## CdZn4S5 in I-4
HSE06+D3 results
magnetization M: 0.0 Bohr magnetons per atom

## LaNi5As3 in Cmcm
r2SCAN meta-GGA results
magnetization M: 0.0 Bohr magnetons per atom

## Y7InTa24N48 in Cm
r2SCANh results
magnetization M: 0.0 Bohr magnetons per atom

## Sc2CuSi2 in C2/m
r2SCAN meta-GGA results
remark: the magnetic order is undecided
magnetization M: 0.1 Bohr magnetons per atom

## Ti15RuN8 in Imm2
r2SCAN meta-GGA results
magnetization M: 0.0 Bohr magnetons per atom

## vanthoffite-type Na6Fe(SO4)4
r2SCAN+rVV10 results
remark: the magnetic order is undecided
magnetization M: 0.1 Bohr magnetons per atom

## Ba24Sr7PbO32 in R3m
r2SCAN0 results
magnetization M: 0.0 Bohr magnetons per atom

## Ni5Ga6 in Immm
r2SCAN meta-GGA results
magnetization M: 0.0 Bohr magnetons per atom

## Ir32PtIn15B32 in C2/m
r2SCAN meta-GGA results
magnetization M: 0.0 Bohr magnetons per atom

## Mg2Ag3 in I4/mmm
r2SCAN+rVV10 results
magnetization M: 0.0 Bohr magnetons per atom

## Zn2Si2AsP3 in C2
HSE06 hybrid DFT results
magnetization M: 0.0 Bohr magnetons per atom

## MgAl8 in I4/mmm
r2SCAN+rVV10 results
magnetization M: 0.0 Bohr magnetons per atom

## Sc2Zr2Co2In5 in P2/m
r2SCAN meta-GGA results
magnetization M: 0.0 Bohr magnetons per atom

## HfZr in P-6m2
DFT-LDA results
magnetization M: 0.0 Bohr magnetons per atom

## Sr2Rh3Cu in R-3m
r2SCAN meta-GGA results
remark: the magnetic order is undecided
magnetization M: 0.0 Bohr magnetons per atom

## Al27BiP26 in F-43m
B3LYP results
magnetization M: 0.0 Bohr magnetons per atom